First-principles data

Formula  Symmetry  Theory  Bulk elastic modulus [GPa]
NaY2S3  P63/mmc  r2SCAN  60
Y₃Bi₅O₈I₈  Cmm2  r2SCAN+rVV10  37
FeCoAl₂  I4/mmm  r2SCAN  157
BiB₂AsO₆  P1  r2SCAN  50
W₈ReAl₂Si₆  I4mm  r2SCAN  249
LiSr₅GdMg₅O₁₂  P2₁  r2SCAN  106
CaNiO₃  P6₃22  r2SCAN+U  121
defect chalcopyrite CoGa₂S₄  -  r2SCAN  51